Simulation summary

According to LAK, ordered Mg0.75Zn0.25O (No. 47) has a theoretical minimum direct band gap of 4.494 eV. At the AM05 level, Nb2Zr2N3 (No. 139) (+2.4% strain applied along the [110] axis) shows an average DOS within approximately ±0.2 eV of the Fermi level of 0.460 states/eV per atom, a strain energy of 7.120 meV/atom and a uniaxial tensile stress (negative in compression) of 7.561 GPa. At the PBE level, zinc oxide (-1% strain applied along the [11-20] axis) shows a strain energy of 0.484 meV/atom and a uniaxial tensile stress (negative in compression) of -1.157 GPa. According to LDA, a two-dimensional crystal of tantalum disulfide has a work function Φ of 5.26 eV. At the PBEsol level, Nb3Ni2Al7 (No. 69) shows an atomic volume of 15.0 Å³/atom. According to LDA, TaIrAl2 (No. 119) has a total DOS at the Fermi energy of 0.572 states/eV per atom and an average band velocity magnitude at EF of 3.501 10⁵ m/s. At the LAK level, LaBi2 (No. 64) shows a formation energy per atom of -0.71 eV atom⁻¹. At the PBEsol level, Zr2MoRh3 (No. 166) (+3% equibiaxial strain in (0001)) shows an average DOS within approximately ±0.2 eV of the Fermi level of 1.026 states/eV per atom. At the PBEsol level, HfCr3N4 (Pm-3m) (remark: not the ground state) shows a bulk modulus B0 of 259 GPa. According to PBE+D3(BJ), ordered InSe0.75S0.25 (No. 160) (at p = 2 GPa) has an electron effective mass of 0.06 mₑ. At the PBEsol level, a two-dimensional crystal of FeBiSbTe4 shows a nearest-neighbor distance averaged over all atoms of 2.888 Å, a thickness between the outermost atoms of 10.58 Å, a cell length a of 4.148 Å and an average of the 6 shortest interatomic distances from the Fe site of 2.782 Å. According to PBE, PbSi5C6 (No. 156) (remark: doubtful: the gap is so narrow that the bands may be inverted) has a direction-averaged hole mass mh (harmonic mean) of 0.633 mₑ.